First-principles data

Compound	Space group	Case	Method	Remark	Result
barium zirconium palladium antimonide BaZrPd2Sb2	P-3m1	(0001) biaxial strain, ε = +1.5%	HSE06	-	calculated VBM–CBM gap 0.0 eV
radium strontium lead arsenide RaSr2Pb6As6	P-31m	-	MS0	doubtful	hole effective mass (harmonic mean over directions) 0.884 mₑ
Ta-V-Pt compound TaVPt8	Cmmm	-	PBEsol	-	heat of formation -0.4 eV atom⁻¹
Al4PAsBiSb	Pm	-	PET-MAD-S 1.6 (machine-learned potential)	-	heat of formation -0.3 eV atom⁻¹
CaAg2GeS4	I-42m	-	PBEsol	-	mean atomic volume 21 Å^3/atom
V-Fe-Ir compound V4FeIr5	P4/mmm	-	MACE-MPA-0 (machine-learned potential)	-	heat of formation -0.4 eV atom⁻¹
In5GaAs3Sb3	Pmm2	(100) biaxial strain, ε = +1.5%	PBEsol	-	reflectance at 589 nm 41.58 %; n at 589 nm 3.825; n at 193 nm 0.796; optical extinction coefficient at a wavelength of 193 nm 2.075
calcium indium antimonide CaIn2Sb	P4/mmm	with the lattice vectors of CaIn2Bi	HLE17	doubtful	mean Fermi speed 6.962 10⁵ m/s
Ti-Mn-Ga compound TiMn2Ga	Fm-3m	-	SevenNet-0 (machine-learned potential)	-	speed of sound (longitudinal, polycrystalline) 5.872 km s⁻¹; transverse sound velocity v_t of the polycrystalline aggregate 2.852 km s⁻¹; Debye temperature (elastic) 403.7 K
rhombohedral holmium oxyfluoride	-	-	DD-RSH-CAM	-	calculated VBM–CBM gap 7.8 eV
tantalum niobium vanadium carbide TaNbV2C3	R3m	-	HSE06	-	electronic DOS in a window of about ±0.2 eV centered on the Fermi energy 0.327 states/eV per atom
KHBr2	R-3m	-	HISS	-	softest optical mode frequency at q = 0 (negative if unstable) -64.97 1/cm
Ti-Au compound Ti5Au	P4/mmm	-	PET-OMat-S (machine-learned potential)	-	bulk modulus B 105 GPa
tetragonal CHN	-	P = 1 GPa	LDA	without LO-TO splitting	ω_max(Γ) 2866 1/cm
GeZr2C2Sn	I-4m2	-	r2SCAN	-	heat of formation 0.3 eV atom⁻¹
Ba4As2O	I4mm	-	evGW0@r2SCAN	-	calculated smallest direct gap 1.397 eV